Computed values

Ca6PdBi2 (space group P-62m) | GGA-PBEsol | volume 30.2 Å³ per atom
Ba2SrLu2O5Te (space group I4/mmm) | BEEF-vdW | volume 20.6 Å³ per atom
Hf3TiZn (space group Cmcm) | GGA-PBEsol (remark: doubtful: it relaxed to a cell whose proportions differ from the given one's by over 8%) | volume 18.9 Å³ per atom
PtPdV6Si3Ge (space group Pm) | GGA-PBEsol | volume 13.3 Å³ per atom